## trigonal Pd₂Al₃ (space group P3̄m1, trigonal), free-standing [21̄1̄0] nanowire (d = 0.76 nm), periodic Al₇Pd₅ cell of 12 atoms, current parallel to the wire, at 300 K
r2SCAN results
remark: not checked against measurements; partly reconstructed from the ideal cut
ballistic conductance: 3.36 G₀
conductance per unit cross-section in the ballistic limit: 0.575 ×10¹⁵ S/m²
area-normalized ballistic conductance relative to bulk: 1.07
conductivity normalised by its bulk value at the same constant τ: 0.696